| crystal | symmetry | system | functional | result |
|---|---|---|---|---|
| MnFe2Co3 | P4/mmm | - | PET-OMat-S (machine-learned potential) | Hill shear modulus 75.11 GPa; polycrystalline Young's modulus (Hill) 190.5 GPa; elastic stiffness coefficient c11 277.4 GPa; elastic stiffness coefficient c12 27.58 GPa; elastic stiffness coefficient c13 108.6 GPa; elastic stiffness coefficient c33 187.8 GPa |
| CaPbC2O6 | R-3, rhombohedral | - | PBEsol | Hill shear modulus 25.63 GPa; polycrystalline Young's modulus (Hill) 69.03 GPa; elastic stiffness coefficient c11 141.0 GPa; elastic stiffness coefficient c12 64.57 GPa; elastic stiffness coefficient c13 59.02 GPa |
| Au3CuSn2 | Immm | - | PET-OMAD-S (machine-learned potential) | Hill shear modulus 25.22 GPa; polycrystalline Young's modulus (Hill) 69.89 GPa; ν_H 0.386; longitudinal wave speed c_L in a polycrystal 3.208 km/s; aggregate shear-wave velocity V_S 1.385 km/s; Debye temperature (elastic) 175.3 K |
| TiHf2NbO8 | C2/m | - | PET-OMat-S (machine-learned potential) | Hill shear modulus 91.43 GPa; polycrystalline Young's modulus (Hill) 239.7 GPa; ν_H 0.311; longitudinal wave speed c_L in a polycrystal 6.828 km/s; aggregate shear-wave velocity V_S 3.579 km/s; Debye temperature (elastic) 518.7 K |
| LaCuTi2O6 | P4/mmm, tetragonal | - | MACE-MPA-0 (machine-learned potential) | Hill shear modulus 55.38 GPa; polycrystalline Young's modulus (Hill) 152.3 GPa; elastic stiffness coefficient c11 332.4 GPa; elastic stiffness coefficient c12 119.5 GPa; elastic stiffness coefficient c13 149.7 GPa; elastic stiffness coefficient c33 326.6 GPa |
| Ti3AlN4 | Pm-3m, cubic | lattice parameters set to Sc3AlN4 values | SevenNet-l3i5 (machine-learned potential) | Hill shear modulus 90.65 GPa; polycrystalline Young's modulus (Hill) 226.9 GPa; elastic stiffness coefficient c11 227.4 GPa; elastic stiffness coefficient c12 114.4 GPa; elastic stiffness coefficient c44 124.4 GPa |
| Ru2AsSi | Fm-3m, cubic | - | PBE | Hill shear modulus 94.59 GPa; polycrystalline Young's modulus (Hill) 248.7 GPa; elastic stiffness coefficient c11 338.3 GPa; elastic stiffness coefficient c12 165.8 GPa; elastic stiffness coefficient c44 100.6 GPa; directionally averaged bare plasma frequency 6.069 eV |
| TiVWGe6 | P2, monoclinic | - | MACE-MPA-0 (machine-learned potential) | Hill shear modulus 103.9 GPa; polycrystalline Young's modulus (Hill) 255.4 GPa |